We ran DFT-r2SCAN on TiPdPtCu in I4̄m2 and found that its bulk modulus K is 206 GPa. When ilmenite-type CoMnO₃ is calculated with r2SCAN+U, the bulk modulus K is 194 GPa. We ran DFT-r2SCAN on PtSnS in Pca2₁ and found that its bulk modulus K is 126 GPa. We ran DFT-r2SCAN on Sc₄Pd₃Cu in P4/mmm and found that its bulk modulus K is 115 GPa. We ran DFT-r2SCAN on BaSn₂O₃ in Cmcm and found that its bulk modulus K is 45 GPa. We ran DFT-r2SCAN on Ti₂CoZn in P4/mmm and found that its bulk modulus K is 137 GPa. When Ba₃InAs₃ in Pnma is calculated with r2SCAN+rVV10, the bulk modulus K is 35 GPa. When Ti₂ZnAl in P4/mmm is calculated with DFT-r2SCAN, the bulk modulus K is 116 GPa. We ran DFT-r2SCAN on Sr₂PdAg in P2₁/m and found that its bulk modulus K is 36 GPa. We ran DFT-r2SCAN on Y2RuAuAl4 in Amm2 and found that its bulk modulus K is 94 GPa. When Mn3CoSi4 in R3 is calculated with DFT-r2SCAN, the bulk modulus K is 187 GPa. We ran DFT-r2SCAN on Ca₃ScAg₄ in P4/mmm and found that its bulk modulus K is 48 GPa. We ran r2SCAN+U on LaCrWO₆ in P3̄1c and found that its bulk modulus K is 148 GPa. We ran DFT-r2SCAN on HfZrNiSi₂ in C2/m and found that its bulk modulus K is 169 GPa. We ran DFT-r2SCAN on HfZr₂Ni₃PdAs₄ in Pm and found that its bulk modulus K is 141 GPa. When MgTi₂NiIr₂Al₂ in P4̄m2 is calculated with DFT-r2SCAN, the bulk modulus K is 181 GPa. We ran DFT-r2SCAN on ScGeTe in P4/nmm and found that its bulk modulus K is 66 GPa. We ran DFT-r2SCAN on BaCoNiGe₂ in I4̄m2 and found that its bulk modulus K is 60 GPa. We ran DFT-r2SCAN on SrHg₂Sn₂ in C2/m and found that its bulk modulus K is 43 GPa. When stannite-type Cu₂HgSnSe₄ is calculated with DFT-r2SCAN, the bulk modulus K is 60 GPa. When TaNbMo₆ in P4/mmm is calculated with DFT-r2SCAN, the bulk modulus K is 254 GPa. We ran DFT-r2SCAN on YSc2Pt3 in P4/mmm and found that its bulk modulus K is 139 GPa. When Cu₅SnP in P4/mmm is calculated with DFT-r2SCAN, the bulk modulus K is 127 GPa. We ran DFT-r2SCAN on Ir4CuGa3 in I4/mmm and found that its bulk modulus K is 251 GPa. We ran DFT-r2SCAN on ZrTiAs in I4/mmm and found that its bulk modulus K is 145 GPa. When MoPd₁₂Sn₃ in P4/mmm is calculated with DFT-r2SCAN, the bulk modulus K is 176 GPa. We ran DFT-r2SCAN on Y₂TiZnAs₂O₂ in P4̄m2 and found that its bulk modulus K is 87 GPa. When Ti₂TaSn in P4/mmm is calculated with DFT-r2SCAN, the bulk modulus K is 139 GPa. When Mg₃Ta₂O₈ in C2/c is calculated with DFT-r2SCAN, the bulk modulus K is 111 GPa. We ran DFT-r2SCAN on Sr₂Ni₄Ga₃Sn in P4̄m2 and found that its bulk modulus K is 85 GPa. When CoRuP in Pnma is calculated with DFT-r2SCAN, the bulk modulus K is 254 GPa. When HfZr₂ in P6̄2m is calculated with DFT-r2SCAN, the bulk modulus K is 100 GPa.